DFT results

Crystal & Method & Remark & d(Ni–Si) of the new bond in the first product [Å] & Mayer bond order of the first product's new nickel–silicon bond & q$_{Hirshfeld}$(Ni) in product 1 [e] \\
\hline
reaction NiCl$_{2}$(g) + SiHCl$_{3}$(g) → Ni(SiCl$_{3}$)Cl(g) + HCl(g) & ωB97X-D3(BJ) & an atom bridges the metal and another atom in the product & 2.06 & 1.08 & 0.05 \\